Calculated properties

tetragonal Ca8Bi5As in I-4 was studied in r2SCAN+rVV10, where its worst-axis ρ0λ equals 46.1 ×10⁻¹⁶ Ω m².